CaPd<sub>2</sub>Sn, (001)-oriented slab, ~11 Å thick, indexed on the ordered crystal's axes, outermost Ca replaced by Sr
functional: HSE12
electronic density of states near the Fermi level (within about 0.2 eV): 0.269 states/eV per atom

CrB-type YSi (Cmcm), As substituting for Si, 1 in 16
functional: LDA
electronic density of states near the Fermi level (within about 0.4 eV): 0.539 states/eV per atom